First-principles data

Task: estimate the r2SCAN+rVV10 result for Ce1 Eu1 Te4 (P4mm, No. 99).
Answer: Ce-projected spin moment magnitude from a calculation with spin-orbit coupling 0.95 Bohr magnetons, Eu-projected spin moment magnitude from a calculation with spin-orbit coupling 6.68 Bohr magnetons and net spin magnetic moment including spin–orbit interaction 7.53 μB per formula unit

Q: What does r²SCAN give for La2 N1 Ni1 Pt1 (P4/mmm, No. 123)?
A: The Ni-projected spin moment magnitude from a calculation with spin-orbit coupling is 0.41 Bohr magnetons and the net spin magnetic moment including spin–orbit interaction is 0.59 μB per formula unit.

Q: What does r²SCAN give for Co4 Ir9 Nb11 (Cmmm, No. 65)?
A: The Co-projected spin moment magnitude from a calculation with spin-orbit coupling is 0.76 Bohr magnetons.

Task: estimate the r²SCAN result for Co1 Fe1 Sb2 Ti2 (R3m, No. 160).
Answer: Fe-projected spin moment magnitude from a calculation with spin-orbit coupling 1.85 Bohr magnetons and net spin magnetic moment including spin–orbit interaction 0.99 μB per formula unit

Task: estimate the r²SCAN result for Pt14 V1 W1 (P4/mmm, No. 123).
Answer: V-projected spin moment magnitude from a calculation with spin-orbit coupling 1.45 Bohr magnetons

Q: What does r²SCAN give for Ac1 Np1 O6 Y1 (P-31c, No. 163)?
A: The Np-projected spin moment magnitude from a calculation with spin-orbit coupling is 0.94 Bohr magnetons and the net spin magnetic moment including spin–orbit interaction is 0.94 μB per formula unit.

Task: estimate the r²SCAN result for CmVS3 (Pnma, No. 62).
Answer: absolute local spin moment on curium including SOC 6.57 Bohr magnetons, V-projected spin moment magnitude from a calculation with spin-orbit coupling 1.64 Bohr magnetons and net spin magnetic moment including spin–orbit interaction 4.83 μB per formula unit

Q: What does r2SCAN+rVV10 give for Cs2NpBr4Cl2 (C2/m)?
A: The Np-projected spin moment magnitude from a calculation with spin-orbit coupling is 2.73 Bohr magnetons.

Q: What does r2SCAN+U give for Co1 Li1 O4 Pa1 (Imma, No. 74)?
A: The Co-projected spin moment magnitude from a calculation with spin-orbit coupling is 2.60 Bohr magnetons.

Task: estimate the r²SCAN result for Pd2 Sn1 Yb1 (Fm-3m, No. 225).
Answer: Yb-projected spin moment magnitude from a calculation with spin-orbit coupling 0.29 Bohr magnetons and net spin magnetic moment including spin–orbit interaction 0.28 μB per formula unit

Q: What does r2SCAN+U+rVV10 give for Cl8 Cs1 Mo1 Tl2 (P2/m, No. 10)?
A: The Tl-projected spin moment magnitude from a calculation with spin-orbit coupling is 0.17 Bohr magnetons and the Mo-projected spin moment magnitude from a calculation with spin-orbit coupling is 1.90 Bohr magnetons.

Q: What does r²SCAN give for Mn6RhPt (P4/mmm)?
A: The Rh-projected spin moment magnitude from a calculation with spin-orbit coupling is 0.16 Bohr magnetons and the net spin magnetic moment including spin–orbit interaction is 7.08 μB per formula unit.

Q: What does r²SCAN give for Pt5 Ti1 Zn4 (P4/mmm, No. 123)?
A: The Ti-projected spin moment magnitude from a calculation with spin-orbit coupling is 0.60 Bohr magnetons.

Q: What does r²SCAN give for Yb2Cu2O5 (Pna21)?
A: The Yb-projected spin moment magnitude from a calculation with spin-orbit coupling is 0.81 Bohr magnetons, the Cu-projected spin moment magnitude from a calculation with spin-orbit coupling is 0.61 Bohr magnetons and the net spin magnetic moment including spin–orbit interaction is 0.16 μB per formula unit.

Task: estimate the r2SCAN+rVV10 result for Co1 La3 Te1 (P6_3/m, No. 176).
Answer: Co-projected spin moment magnitude from a calculation with spin-orbit coupling 1.41 Bohr magnetons and net spin magnetic moment including spin–orbit interaction 2.84 μB per formula unit

Q: What does r2SCAN+U+rVV10 give for I3 Mn1 Na1 (P2_1/m, No. 11)?
A: The Mn-projected spin moment magnitude from a calculation with spin-orbit coupling is 4.61 Bohr magnetons.